Calculated properties

According to DFT (r2SCAN), Zn₂SiTe₄(101) (space group I4̄2m) has an ionization potential of 5.43 eV.
According to r2SCAN+rVV10, the (010) surface of SrBiSe2F (space group Pmn21) has an ionization potential of 5.42 eV.